DFT results

According to r2SCAN, diffusion of the Si self-interstitial along the (211) twin boundary in C11b MoSi2 (remark: not checked against measurements) has an E_segr vs the same defect in bulk MoSi2 (<0 = bound) of -3.97 eV. At the PBEsol level, diffusion of the Mo vacancy along the coincidence interface of tetragonal MoSi2(110) with Ta-terminated WC-type TaN(0001) (domain-matched at 4:9 surface unit cells, 0.1° twist, TaN carrying strains of 2.8% and 2.5%) (remark: the same calculation in r2SCAN missed its lab check; an idealized interface) shows an E_segr vs the same defect in bulk MoSi2 (<0 = bound) of -2.12 eV.